amorphous Al2O3 (bare surface), one impact of a neutral 25 eV Ar atom, normal incidence (polar angle 0°), impact parameter 0.1 Å to the highest atom (O), 0.10 Å to top O and 1.49 Å to Al 0.5 Å below the top, slab temperature 0 K, depths below the host's topmost atom, negative above
functional: r2SCAN molecular dynamics
remark: the total energy wasn't well conserved; one trajectory, not a mean; a learned potential made the glass
kinetic energy of the projectile at t = 1.2 fs: 25.01 eV
kinetic energy of the projectile at t = 7.1 fs: 24.83 eV
kinetic energy of the projectile at t = 13.1 fs: 22.91 eV
kinetic energy of the projectile at t = 19.8 fs: 13.23 eV
kinetic energy of the projectile at t = 21.4 fs: 10.41 eV
kinetic energy of the projectile at t = 31.9 fs: 2.38 eV

hydroxylated monoclinic HfO2(-111), with 2.3 terminal OH, 2.3 bridging OH and 2.3 H2O per nm², one impact of a neutral 25 eV Ar atom, incidence ⊥ surface, H 1.16 Å off the incident axis at height 0.2 Å, O 1.18 Å off it at depth 0.3 Å, slab T = 0 K, depth from the top host atom (+ below, − above)
functional: r2SCAN molecular dynamics
remark: the total energy wasn't well conserved; one trajectory, not a mean
kinetic energy of the projectile at t = 42.1 fs: 11.65 eV
kinetic energy of the projectile at t = 51.6 fs: 6.26 eV
kinetic energy of the projectile at t = 59.4 fs: 1.37 eV
kinetic energy of the projectile at t = 71.3 fs: 2.36 eV
kinetic energy of the projectile at t = 97.1 fs: 6.99 eV
kinetic energy of the projectile at t = 107.7 fs: 7.24 eV